Computed values

rev-vdW-DF2 gives gaseous Ti(C14H19)Cl3 (C14H19 has SMILES CC1=C(C)C(C)c2c1c(C)[c-](C)c2C) (from the crystal with space group P212121, 4 formula units per primitive cell) a net dipole moment of 6.00 D, a mean bond length ⟨d(Ti–Cl)⟩ of 2.241 Å and a mean bond length ⟨d(Ti–C)⟩ of 2.370 Å.